DFT results

DFT-HSE06 run on Pt2Rh2TiScMg2 (P-42m, no. 111) finished: E_f = -1.02 eV/atom
optB88-vdW run on MoTaS3Se (R3m, no. 160), Te dopant on a Se site, 1 in 4 finished: density of electronic states g(E) within roughly 0.4 eV on either side of the Fermi level = 0.396 states/eV per atom
MACE-MPA-0 (machine-learned potential) run on iron germanide Fe13Ge3 (Pm-3m, no. 221), Bi dopant on a Ge site, 1 in 6 finished: substitution energy E_sub = 2.72 eV
DFT-PBEsol run on LaYMn4Si4 (P4/mmm), neutral Mn-on-Si antisite (4-fold site), 30-atom cell (remark: doubtful) finished: density of electronic states g(E) within roughly 0.4 eV on either side of the Fermi level = 0.752 states/eV per atom, spin polarisation in the vicinity of the Fermi level = -14.23 %, total spin magnetic moment of the cell = 17.18 Bohr magnetons, maximum site-projected spin moment = 1.781 Bohr magnetons
MACE-MPA-0+D3(BJ) (machine-learned potential) run on Ga8TeSe3S4 (Cm, no. 8) finished: G_H = 21.75 GPa, Young's modulus (Voigt–Reuss–Hill average) = 54.48 GPa, ν_H = 0.252
DFT-HSE06 run on InAlBi2 (I-42d), Zn substituting for In, 1 in 8 (remark: doubtful: it includes the strain energy of another functional's geometry) finished: substitution energy E_sub = 0.59 eV
r2SCAN+rVV10 run on magnesium ruthenium cobalt silicide MgRuCoSi (F-43m, no. 216), neutral Si-on-Mg antisite defect, 32-atom cell finished: density of electronic states g(E) within roughly 0.4 eV on either side of the Fermi level = 0.345 states/eV per atom
GAM run on SiGe (P4_122, no. 91), (0 0 1) facet, 6.9 Å film, hydrogen-capped finished: ionization energy = 5.23 eV